formula & system & functional & result \\
\hline
transition state 2 for aqueous-phase rupture of the In–As bond by H₂O in an In(OH)2(H2O)-AsH2 cluster representing InAs & no further explicit waters, etchant at 1 mol/L, hydrolysis; at this point: In-As breaks & B3LYP-D4/C-PCM & r(In–As_leaving) 3.485 Å; absolute value of the imaginary frequency 67 cm-1 \\
second intermediate in the aqueous oxidation of the In-As bond of In(OH)2(H2O)-AsH2 (a cluster model of InAs) by H2O2 with H3O⁺ & 3 further explicit waters, etchant at 1 mol/L, its parts already together, multistep oxidation; at this point: with the bond whole and a new group other than water on the metal after the oxidant has split & B3LYP-D4/C-PCM & r(In–As_leaving) 2.788 Å \\